First-principles data

Within r2SCAN meta-GGA, monoclinic Li₄MgO₆Po (C2, monoclinic) is found to have an enthalpy of formation of -1.90 eV per atom.
Within r2SCAN meta-GGA, monoclinic As₄Mn₂TiV (P2/m, monoclinic) is found to have an enthalpy of formation of -0.64 eV per atom.